formula & space group & system & method & remark & result \\
\hline
reaction NiCp(NO)(g) + 5 O2(g) → Ni(s) + 5 CO2(g) + 3/2 H2(g) + 1/2 N2(g) + H2O(g) & - & - & CCSD(T) with measured sublimation enthalpies & - & reaction enthalpy at 298 K -24.25 eV \\
antimony cluster (n = 4) on a bare MgO(100) substrate & - & minimum-energy surface-parallel geometry & r2SCAN+rVV10 & - & d$_{min}$(Sb-Sb) in the cluster 2.79 Å; min. distance to a surface oxygen atom 2.32 Å; cluster net charge from Bader analysis -0.28 e; m$_{s}$ of the cluster (Hirshfeld, net) 0.0 μ_B; energy to detach the cluster from the support with its shape held frozen (positive if bound) 1.22 eV \\
N2H4 adsorbed on bare rutile SnO2(110) & - & coverage 0.78 per nm², intact & HSE06-D3//r2SCAN+rVV10 & depends on the slab's thickness & binding energy to the surface (negative if bound) -2.42 eV \\
rock salt PbSe & Fm$\bar{3}$m, No. 225 & interstitial K atom & DFT-HSE06 & the guest may have taken a host atom's site & shortest K–Se bond length, q = +1 3.06 Å \\
layered hexagonal ZnO doped with 25 cat% Cd, held flat & - & Zn$_{36}$Cd$_{12}$O$_{48}$ SQS supercell, one configuration, coherent with wurtzite (0001) at +1% biaxial strain & DFT-PBEsol & not checked against measurements & energy referenced to the wurtzite film 183.0 meV per formula unit \\
Ce-doped MgZnO$_{2}$ (Pmc2₁), 12.5% Ce_Zn, 2.6×10²¹ cm⁻³ & - & chemically ordered alloy, periodic neutral impurities, r2SCAN lattice of the undoped host, spin-orbit coupling neglected & LAK on r2SCAN geometries & not checked against measurements & net magnetic moment per dopant 1.15 μ_B; atom-resolved magnetic moment M(Ce) 1.05 μ_B; magnetic moment on the atoms neighboring Ce -0.04 μ_B \\
amorphous indium gallium zinc oxide with an atomic ratio of In:Ga:Zn = 1:3:6 & - & metal with a share of the trapped electrons at an O vacancy holding one H (charge -1; with two electrons trapped on metals) & LAK ΔSCF on r2SCAN geometries & not checked against measurements; a learned potential made the glass; most sites may ionize in a larger cell; some sites include a lasting rearrangement of the glass; most sites are probably less stable than at charge +1 & site-to-site variation (1σ) in the Zn 2p core-level shift across the 21 sites where the atom in question is Zn 0.29 eV \\
amorphous indium gallium zinc oxide with an atomic ratio of In:Ga:Zn = 3:2:1 & - & H atom (neighbours Ga at 1.68 Å (which has 3 O), In at 1.92 Å (5 O); nearest O at 2.46 and 2.74 Å; H at 2.17 Å) at an O vacancy holding two H (charge 0; as two H on metals; the missing O was bonded to 2 In and 2 Ga; nearest metals Ga at 1.6 Å, Ga at 1.9 Å, In at 2.9 Å, In at 3.4 Å and In at 3.5 Å) & DFT-r2SCAN & such values missed their lab check, which had only other elements; a learned potential made the glass; includes a lasting rearrangement of the glass & C_Q (e²qQ/h) of ²H 0.063 MHz; electric-field-gradient (EFG) asymmetry η 0.30 \\